First-principles data

| crystal | symmetry | functional | shortest Ti–X distance (X in the first shell) [Å] | longest Ti–X distance (X = first-shell neighbor) [Å] |
|---|---|---|---|---|
| TiO2(B) | C2/m | DFT-LDA | 1.758 | 2.102 |